First-principles data

* Mg3S2Se [Cm, No. 8]: GGA-PBEsol computed band gap 2.85 eV
* Sc4PdIn3(110) surface [P4/mmm, No. 123], 4.6 Å thick film: HSE06 computed band gap 0.00 eV
* In3Se2S2 [C2/m, No. 12]: MS-B86bl computed band gap 0.00 eV
* BeZn3Se2S2 [Cmm2, No. 35]: HSE06 computed band gap 3.20 eV
* TiNb10(001) surface [C2/m, No. 12], 6.2 Å thick film: r²SCAN computed band gap 0.00 eV
* IrSbP [P2_1/c, No. 14]: HSE06 computed band gap 1.44 eV
* BaSn2Ge [I-42m, No. 121]: WC computed band gap 0.00 eV
* ordered Sn0.5Ge0.5Se0.125S0.125Te0.75 [P-1, No. 2]: optB88-vdW computed band gap 0.20 eV